First-principles data

[DFT-r2SCAN] amorphous indium-gallium oxide (1:5 In:Ga), Ga atom (with a share of the trapped electrons; neighbours O at 1.82, 1.92 and 2.02 Å; nearest metal Ga at 2.56 Å; 1.54 Å from the defect) at an O vacancy (charge 0; the missing O was bonded to 3 Ga; nearest metals Ga at 1.5 Å, Ga at 1.8 Å, Ga at 2.4 Å, Ga at 2.9 Å and In at 3.6 Å) (remark: a learned potential made the glass): gain of s electrons in the atom's sphere (relative to the same atom without the defect) = 0.10
[DFT-r2SCAN] amorphous 1:3:6 indium-gallium-zinc oxide, Zn atom (with a share of the trapped electrons; neighbours O at 1.99, 2.13 and 2.15 Å; H at 2.20 Å; nearest metal Zn at 2.53 Å; 1.63 Å from the defect) at an O vacancy holding one H (charge -1; as H on metal; the missing O was bonded to 1 In, 1 Ga and 2 Zn; nearest metals Zn at 1.6 Å, Zn at 1.8 Å, Ga at 2.2 Å, In at 2.3 Å and Zn at 2.6 Å) (remark: a learned potential made the glass; it may ionize in a larger cell; metals trap two of the electrons, and in HSE06 such forms are almost never as stable as charge +1): gain of s electrons in the atom's sphere (relative to the same atom without the defect) = 0.07
[DFT-r2SCAN] InGaZnO₄ quenched into the amorphous state at 3 K ps⁻¹, Zn atom (with a share of the trapped electrons; neighbours O at 1.94, 2.08 and 2.32 Å; H at 1.75 Å; nearest metal Ga at 2.53 Å; 1.33 Å from the defect) at an O vacancy holding one H (charge -1; as H on metal; the missing O was bonded to 1 In, 1 Ga and 2 Zn; nearest metals Zn at 1.3 Å, Ga at 1.9 Å, Zn at 1.9 Å, In at 2.6 Å and Ga at 3.2 Å) (remark: a learned potential made the glass; it may ionize in a larger cell; metals trap two of the electrons, and in HSE06 such forms are almost never as stable as charge +1): gain of s electrons in the atom's sphere (relative to the same atom without the defect) = 0.05
[DFT-r2SCAN] amorphous gallium-zinc oxide (2:1 Ga:Zn), Ga atom (with a share of the trapped electrons; neighbours O at 1.85, 1.85 and 1.89 Å; nearest metal Ga at 2.38 Å; 4.75 Å from the defect) at interstitial H (charge -1; as a hydroxyl; nearest metals Ga at 2.4 Å, Zn at 2.5 Å, Ga at 2.7 Å, Zn at 2.8 Å and Ga at 2.9 Å) (remark: a learned potential made the glass; metals trap two of the electrons; includes a lasting rearrangement of the glass): gain of s electrons in the atom's sphere (relative to the same atom without the defect) = 0.09
[DFT-r2SCAN] amorphous gallium-zinc oxide (1:2 Ga:Zn), Zn atom (with a share of the trapped electrons; neighbours O at 1.86 and 2.18 Å; nearest metal Ga at 2.42 Å; 2.61 Å from the defect) at interstitial H (charge -1; as a hydroxyl; nearest metals Ga at 2.5 Å, Zn at 2.6 Å, Zn at 2.7 Å, Zn at 2.8 Å and Ga at 2.8 Å) (remark: a learned potential made the glass; metals trap two of the electrons, and in HSE06 such forms are almost never as stable as charge +1): gain of s electrons in the atom's sphere (relative to the same atom without the defect) = 0.13
[DFT-r2SCAN] amorphous indium-gallium oxide (1:1 In:Ga), In atom (with a share of the trapped electrons; neighbours O at 2.11, 2.18, 2.22 and 2.32 Å; nearest metal In at 2.96 Å; 2.6 Å from the defect) at interstitial H (charge -1; as a hydroxyl; nearest metals Ga at 2.4 Å, In at 2.5 Å, In at 2.6 Å, Ga at 3.1 Å and In at 3.2 Å) (remark: a learned potential made the glass; metals trap two of the electrons, and in HSE06 such forms are almost never as stable as charge +1; includes a lasting rearrangement of the glass): gain of s electrons in the atom's sphere (relative to the same atom without the defect) = 0.12